DFT results

Al2Ge2O7 in C2/c
functional: r2SCAN
energy separation to the next conduction band at the CBM: 2.12 eV
minimum splitting between the top two valence bands near the VBM: 0.00 eV
hole effective mass in the lightest direction: 3.58 m₀
maximum eigenvalue of the hole effective-mass tensor: 12.03 m₀
absolute VBM offset between spin channels: 0.00 eV
energy separation between the highest and second-highest valence bands at the VBM k-point: 0.16 eV

SrZr4(AsO4)6 in R-3
functional: HSE06
calculated direct gap Eg^dir: 6.42 eV
calculated Eg^SOC: 6.40 eV

Li2HgSiTe4 in I-42m
functional: r2SCAN+rVV10
formation energy: -0.51 eV atom⁻¹

Ba3Sn5(100) slab in Cmcm
functional: r2SCAN
work function φ: 2.45 eV

AlSiSe3 in R-3
functional: DD-r2SCANH with spin-orbit coupling
calculated energy gap: 3.04 eV

NbAu(001) slab in P4/nmm
functional: r2SCAN
work function φ: 4.80 eV

CuCdGaS3 in Cm, temperature: 300, mass of: Cd, mass: 65.0
functional: Boltzmann equation in r2SCAN, with Cd's mass set to 65
r2SCAN Boltzmann-transport lattice thermal conductivity κ_lat at 300 K, averaged over x, y and z, with the mass of one element artificially changed: 6.72 W/(m·K)
phonon thermal conductivity κph in the highest-κ direction at 300 K, from the Boltzmann equation with r2SCAN and a modified mass for one element: 7.70 W/(m·K)
smallest principal component of the lattice thermal conductivity tensor at 300 K from the Boltzmann transport equation with r²SCAN and a modified mass for one element: 5.84 W/(m·K)
lattice thermal conductivity anisotropy κ_max/κ_min at 300 K with one element's mass changed (BTE, r2SCAN): 1.32
orientationally averaged lattice thermal conductivity κl at 300 K with monoisotopic elements and mass substitution on one species (Peierls–Boltzmann equation, r2SCAN): 6.78 W/(m·K)
average phonon linewidth-to-frequency ratio at 300 K from the r2SCAN Boltzmann transport equation with the mass of one element modified: 2.77 %

La2PtO4 in I4/mmm
functional: HSE06
calculated energy gap: 0.76 eV